First-principles data

Q: What does r2SCAN+rVV10 give for NiS₃SnZr (Cmcm, #63)?
A: The compression modulus is 41 GPa.

Task: estimate the r2SCAN meta-GGA result for AgScSe₂ (P3̄m1, #164).
Answer: compression modulus 69 GPa

Q: What does r2SCAN meta-GGA give for V6Zn2C (P-62m)?
A: The compression modulus is 177 GPa.

Q: What does r2SCAN meta-GGA give for FSiSr (R3̄m, #166)?
A: The compression modulus is 65 GPa.

Task: estimate the r2SCAN meta-GGA result for Au₄BiGeLa₂ (P3̄m1, #164).
Answer: compression modulus 82 GPa

Q: What does r2SCAN+U give for F₅Ni₃O (Pmn2₁, #31)?
A: The compression modulus is 121 GPa.

Q: What does r2SCAN meta-GGA give for AgAuTiZr (P4mm, #99)?
A: The compression modulus is 126 GPa.

Q: What does r2SCAN+rVV10 give for C₉H₉ClO₃ (P2₁, #4)?
A: The compression modulus is 12 GPa.

Q: What does r2SCAN meta-GGA give for CuCo4S8 (F-43m)?
A: The compression modulus is 86 GPa.

Task: estimate the r2SCAN meta-GGA result for Yb4OCl6 (P63mc).
Answer: compression modulus 47 GPa

Task: estimate the r2SCAN meta-GGA result for Ca4AlSn3 (I4/mcm).
Answer: compression modulus 42 GPa

Task: estimate the r2SCAN meta-GGA result for Ga₃Pd₅Pt₂ (C2/m, #12).
Answer: compression modulus 182 GPa

Task: estimate the r2SCAN meta-GGA result for CGe₂Mn₂ScY (Cm, #8).
Answer: compression modulus 99 GPa

Task: estimate the r2SCAN+rVV10 result for C₁₄H₁₃NO₄ (Pc, #7).
Answer: compression modulus 14 GPa

Q: What does r2SCAN+U give for F₆K₃Mn (P2₁/c, #14)?
A: The compression modulus is 40 GPa.

Q: What does r2SCAN meta-GGA give for B₁₀RuY₂ (Pbam, #55)?
A: The compression modulus is 186 GPa.

Q: What does r2SCAN meta-GGA give for Ru5AuAl6 (Immm)?
A: The compression modulus is 209 GPa.

Task: estimate the r2SCAN+U result for CaMn₂O₈Sr₃ (P4mm, #99).
Answer: compression modulus 142 GPa

Task: estimate the r2SCAN meta-GGA result for CuO₃Se (P2₁/c, #14).
Answer: compression modulus 46 GPa

Q: What does r2SCAN meta-GGA give for In₃Ir₂Ti₃ (P6̄2m, #189)?
A: The compression modulus is 150 GPa.

Task: estimate the r2SCAN meta-GGA result for La4Rh3Si (Pmm2).
Answer: compression modulus 72 GPa

Task: estimate the r2SCAN meta-GGA result for In₄Sn₅ (C2/m, #12).
Answer: compression modulus 47 GPa

Task: estimate the r2SCAN meta-GGA result for GaK₃O₃ (C2/m, #12).
Answer: compression modulus 44 GPa

Q: What does r2SCAN+rVV10 give for BiSc₂Te (Pbcm, #57)?
A: The compression modulus is 67 GPa.